AgScLa₂ (P4mm, No. 99) | HSE06 hybrid DFT | calculated E_gap: 0.00 eV
In₂AgNi(100) slab (Imm2, No. 44), d_slab = 8.8 Å | HSE06 hybrid DFT | calculated E_gap: 0.00 eV
HgCd₂Mg₂Te₅(100) slab (Imm2, No. 44), d_slab = 6.9 Å | HSE06 hybrid DFT | calculated E_gap: 2.46 eV
La2SnI2 (P-3m1), sheet, 2 layers | rVV10 | calculated E_gap: 0.21 eV
SrRh2Zn2 (I4/mmm), (100) surface, 6.4 Å film | PBEsol+DMFT | calculated E_gap: 0.00 eV
SnMnSe₄ (P-1, No. 2) | LDA+SOC | calculated E_gap: 0.00 eV
Ag₄La₅(010) slab (C2/m, No. 12), d_slab = 4.0 Å | r2SCAN+D3(BJ)+SOC | calculated E_gap: 0.00 eV
Ga₂Pd₂ScLa (P-3m1, No. 164) | HSE06 hybrid DFT | calculated E_gap: 0.00 eV
Zn₂Cd₃Se₂Te₃(11-20) slab (R3m, No. 160), d_slab = 6.5 Å | HISS | calculated E_gap: 2.63 eV
Al₂GaInHf₈N₄ (Imm2, No. 44) | r2SCAN meta-GGA | calculated E_gap: 0.00 eV
Sr4BiSbO (Cmcm) | r2SCAN+D4 | calculated E_gap: 1.28 eV
Sn₃Co₂Y₃(010) slab (C2/m, No. 12), d_slab = 4.3 Å | HSE12s | calculated E_gap: 0.00 eV
IrAsTe (Pca2₁, No. 29) | HSE06 hybrid DFT | calculated E_gap: 1.40 eV
NaCl-type KBr(001) slab, d_slab = 13.1 Å | PBEsol+D3(BJ) | calculated E_gap: 4.85 eV; vs observed: bulk KBr (Fm-3m): band gap = 7.4 eV
NbTa₃TiC₄ (Cm, No. 8) | HISS+SOC | calculated E_gap: 0.00 eV
In2AlAs3 (C2221), (110) surface, 16.9 Å film | WC | calculated E_gap: 0.89 eV
TlHgInCl6 (P312) | DD-RSH-CAM | calculated E_gap: 4.81 eV
NbSeI (F-43m), (110) surface, 9.4 Å film | HSE03+SOC | calculated E_gap: 0.24 eV
AgBa₂(110) slab (I4/mmm, No. 139), d_slab = 11.5 Å | N12 | calculated E_gap: 0.00 eV
Hf6In2N (Fm-3m) | r2SCAN meta-GGA | calculated E_gap: 0.00 eV
ZrHf₄C₂N₃(100) slab (C2/m, No. 12), d_slab = 4.7 Å | HSE06 hybrid DFT | calculated E_gap: 0.00 eV
Ag₂Pt₃ (P-3m1, No. 164) | SOGGA | calculated E_gap: 0.00 eV
LaMg₄Ca₃(110) slab (P4/mmm, No. 123), d_slab = 13.8 Å | r2SCAN+SOC | calculated E_gap: 0.00 eV
ordered MgSe₀.₅Te₀.₅(110) slab (P4/mmm, No. 123), d_slab = 8.6 Å | HSEsol | calculated E_gap: 1.82 eV